DFT results

Formula, Space group, System, Theory, Remark, Result
Rb2TiBr6, Fm-3m, "Sb substituting for Ti, 1 in 4", PBEsol, -, net μ_spin per cell 0.946 μB; highest spin magnetic moment among all atomic sites 0.162 μB
CsCeCdSe3, Cmcm, "I substituting for Se (4-fold site), 1 in 18", HSE06, -, net μ_spin per cell 7 μB; highest spin magnetic moment among all atomic sites 0.995 μB
monoclinic Ga₂Si₂O₇, "P2₁/c, no. 14", "Pb_Ga defect, 1 in 8", PBEsol, -, net μ_spin per cell 0.967 μB; highest spin magnetic moment among all atomic sites 0.173 μB
RbH2OF, Pnma, "Se substituting for F, 1 in 8", PBEsol+D3, -, net μ_spin per cell 1 μB; highest spin magnetic moment among all atomic sites 0.839 μB
Ca2GeO4, Fddd, "Sb substituting for Ge, 1 in 6", PBEsol, -, net μ_spin per cell 0.987 μB; highest spin magnetic moment among all atomic sites 0.137 μB
monoclinic Ba₂TeS₄, "P2₁/m, no. 11", "Cl_S defect (site 1 of 3), 1 in 16", BLYP, "doubtful: the moment doesn't fit the electron count, so bands are partly filled on this k-mesh", net μ_spin per cell 0.865 μB; highest spin magnetic moment among all atomic sites 0.066 μB
hexagonal K₆InTe₄Cl, "P6₃mc, no. 186", "Bi_Te defect (4-fold site), 1 in 16", r2SCAN+D3(BJ)-ATM, -, net μ_spin per cell 1 μB; highest spin magnetic moment among all atomic sites 0.362 μB
rhombohedral Ag₃VS₃Se, "R3m, no. 160", "Mg_Ag defect, 1 in 12", r²SCAN, -, net μ_spin per cell 1 μB; highest spin magnetic moment among all atomic sites 0.673 μB
wolframite indium tantalate, "P2/c, no. 13", "Mo_Ta defect, 1 in 4", PBEsol, -, net μ_spin per cell 1 μB; highest spin magnetic moment among all atomic sites 0.495 μB
rhombohedral ordered Sc₀.₄In₀.₆N, "R3m, no. 160", "V_In[0] defect (site 1 of 3), 30-atom cell", r2SCAN+D3(BJ)-ATM, -, net μ_spin per cell 3 μB; highest spin magnetic moment among all atomic sites 0.787 μB
triclinic CuWO4, P-1, "Bi substituting for Cu, 1 in 4", PBEsol+U, not the ground state, net μ_spin per cell 2 μB; highest spin magnetic moment among all atomic sites 0.518 μB
triclinic RbSbS₂, "P1̄, no. 2", "Cl_S defect (site 1 of 4), 1 in 16", r2SCAN+D3(BJ)-ATM, -, net μ_spin per cell 1 μB; highest spin magnetic moment among all atomic sites 0.260 μB
orthorhombic Ga₆PAs₅, "Pmm2, no. 25", "Fe_Ga defect (site 1 of 4), 1 in 24", r2SCAN+rVV10, -, net μ_spin per cell 5 μB; highest spin magnetic moment among all atomic sites 3.558 μB
rhombohedral ordered Ba₀.₅Sr₀.₅Te, "R3̄m, no. 166", "V_Te[0] defect, 28-atom cell", WC, "doubtful: a missing or small moment may come from starting with too little spin, or none", net μ_spin per cell 0.000 μB; highest spin magnetic moment among all atomic sites 0.000 μB
monoclinic zirconium trisulfide (ZrS₃), "P2₁/m, no. 11", "Fe_S defect (site 1 of 3), 8.33% Fe", r²SCAN, -, net μ_spin per cell 2 μB; highest spin magnetic moment among all atomic sites 2.578 μB
Sr3Cd2P4, C2/m, "C substituting for P (8-fold site), 1 in 16", r2SCAN+D3(BJ)-ATM, -, net μ_spin per cell 1 μB; highest spin magnetic moment among all atomic sites 0.284 μB
α-cristobalite GeO2, P41212, "neutral Ge vacancy, 24-atom cell", LDA, -, net μ_spin per cell 4 μB; highest spin magnetic moment among all atomic sites 0.818 μB
rhombohedral RuAgF₆, "R3̄, no. 148", "V_Ru[0] defect, 32-atom cell", TASK, -, net μ_spin per cell 8 μB; highest spin magnetic moment among all atomic sites 2.194 μB
columbite titania, -, "Cu_Ti defect, 1 in 8", PBEsol, -, net μ_spin per cell 1 μB; highest spin magnetic moment among all atomic sites 0.423 μB
orthorhombic PbTi₂SnO₆, "Amm2, no. 38", "Hᵢ[0] defect, 30-atom cell", DD-r2SCANH, doubtful, net μ_spin per cell 1 μB
rhombohedral CsRb₂Ag₃Bi₂, "R3̄m, no. 166", "Pt_Ag defect, 1 in 12", optB86b-vdW, -, net μ_spin per cell 0.958 μB; highest spin magnetic moment among all atomic sites 0.230 μB
cubic Ba₂ScAuO₆, "Fm3̄m, no. 225", "N_O defect, 1 in 24", r²SCAN, -, net μ_spin per cell 1 μB; highest spin magnetic moment among all atomic sites 0.714 μB
orthorhombic Ta₂NbVO₁₀, "Amm2, no. 38", "Ti_Ta defect (site 1 of 2), 1 in 4", PBEsol, -, net μ_spin per cell 1 μB; highest spin magnetic moment among all atomic sites 0.090 μB
monoclinic SrHfP₂O₈, "C2/m, no. 12", "Ge_P defect, 1 in 6", r²SCAN, -, net μ_spin per cell 1 μB; highest spin magnetic moment among all atomic sites 0.740 μB